First-principles data

Calculations on ScGaO3 [#194] with DFT-PBEsol yield a calculated minimum vertical band gap of 2.997 eV. Calculations on AgInPCl [#156] ((10-10) in-plane biaxial strain of +4.5%) with HSE06@PBE yield a calculated minimum vertical band gap of 1.321 eV.